Simulation summary

| compound | case | theory | remark | κ_Eckart (highest TS, 100 °C) | κ_Eckart (highest TS, 200 °C) | κ_Eckart (highest TS, 300 °C) | κ_Eckart (highest TS, 400 °C) |
|---|---|---|---|---|---|---|---|
| Si(CH3)4 + PH3 → CH3Si(CH3)2PH2 + CH4 (gas-phase protonolysis) | - | ωB97M-V//ωB97X-D3(BJ) | - | 2.1 | 1.5 | 1.3 | 1.2 |
| vapor-phase oxidative addition (OA) step IrH(CO)3 + CH4 → IrH2(CH3)(CO)3 | - | ωB97M-V//ωB97X-D3(BJ) | - | 1.9 | 1.5 | 1.3 | 1.2 |
| NbCl4I + HI → NbCl3I2 + HCl (gas-phase protonolysis) | - | ωB97M-V//ωB97X-D3(BJ) | - | 1.3 | 1.2 | 1.1 | 1.1 |
| the gas-phase ligand exchange Sn(N(CH3)2)4 + Si2H6 → SnH(N(CH3)2)3 + CH3N(CH3)SiH2SiH3 | - | ωB97M-V//ωB97X-D3(BJ) | - | 1 | 1 | 1 | 1 |
| vapor-phase oxidative addition (OA) step Pt(CH2CHCH2)2 + N2H4 → Pt(CH2CHCH2)2(NH2)2 | - | ωB97M-V//ωB97X-D3(BJ) | spin-contaminated | 1.4 | 1.2 | 1.2 | 1.1 |
| GeH2I2 + HI → GeHI3 + H2 (gas-phase protonolysis) | - | ωB97M-V//ωB97X-D3(BJ) | - | 1.8 | 1.4 | 1.3 | 1.2 |
| gas-phase insertion TaH3Cp2 + SiF2 → TaH2(SiHF2)Cp2 | - | ωB97M-V//ωB97X-D3(BJ) | - | 1 | 1 | 1 | 1 |
| Ru(NH2)2F3 + NH3 → Ru(NH2)3F2 + HF (gas-phase protonolysis) | - | ωB97M-V//ωB97X-D3(BJ) | - | 1.2 | 1.1 | 1.1 | 1.1 |
| addition channel of the gas-phase MoOCl4 + HBr reaction leading to Mo(OH)BrCl4 | - | ωB97M-V//ωB97X-D3(BJ) | - | 3.2 | 2 | 1.6 | 1.4 |
| gas-phase abstraction SiH(N(CH3)2)3 + CH3 → Si(N(CH3)2)3 + CH4 | - | ωB97M-V//ωB97X-D3(BJ) | - | 2.7 | 1.8 | 1.5 | 1.3 |
| ZrClI3 + HI → ZrI4 + HCl (gas-phase protonolysis) | - | ωB97M-V//ωB97X-D3(BJ) | - | 1.2 | 1.1 | 1.1 | 1.1 |
| the gas-phase protolysis GaF3 + CH3C(O)OH → Ga(CH3C(O)O)F2 + HF | - | ωB97M-V//ωB97X-D3(BJ) | - | 1 | 1 | 1 | 1 |
| gas-phase protolysis Hf(N(CH3)2)4 + CH3OH → Hf(N(CH3)2)3(CH3O) + HN(CH3)2 | - | ωB97M-V//ωB97X-D3(BJ) | - | 1 | 1 | 1 | 1 |
| the gas-phase protolysis Hf(N(CH3)2)4 + N2H4 → Hf(N(CH3)2)3(NH2NH) + HN(CH3)2 | - | ωB97M-V//ωB97X-D3(BJ) | - | 1 | 1 | 1 | 1 |
| gas-phase ligand exchange Ti(CH3CH(CH3)O)4 + SiH2Cl2 → Ti(CH3CH(CH3)O)3Cl + SiH2ClOCH(CH3)2 | - | ωB97M-V//ωB97X-D3(BJ) | - | 1 | 1 | 1 | 1 |
| gas-phase protolysis Ru(Me-amd)2(CO)2 + (CH3)3CNH2 → Ru((CH3)3CNH)(Me-amd)(CO)2 + HMe-amd | HMe-amd: N,N'-dimethylacetamidine, Me-amd: N,N'-dimethylacetamidinate | ωB97M-V//ωB97X-D3(BJ) (ωB97X-V for some structures) | - | 1 | 1 | 1 | 1 |